r2SCAN+rVV10 run on anatase-type TiO2 with 2 substitutional W and 1 vacancy, all on the Ti sublattice, per 8-formula-unit cell, most favorable arrangement found, P2 symmetry, no external stress (remark: not checked against measurements) finished: mean bond length of W = 1.877 Å, shortest bond of W = 1.754 Å, effective coordination number of W = 5.2, largest displacement of W from its ideal site = 0.23 Å, mean bond length of Ti = 1.936 Å, shortest bond of Ti = 1.787 Å